Calculated properties

[PET-OMat-S (machine-learned potential)] tungsten(VI) oxide (WO3) (P4/nmm), under +3% shear between [001] and [110] (remark: without LO-TO splitting): top zone-centre optical mode = 983 cm-1
[DFT-HSE06] Ta2Si (I4/mcm), -1.5% biaxial strain in the (001) plane (remark: without LO-TO splitting): top zone-centre optical mode = 441 cm-1
[DFT-r2SCAN] ScAuAg (I4mm), under uniaxial strain of +1% in the [110] direction (remark: without LO-TO splitting): top zone-centre optical mode = 218 cm-1
[DFT-HSE06] TaNb5Ir2 (I4/mmm) (remark: without LO-TO splitting): top zone-centre optical mode = 242 cm-1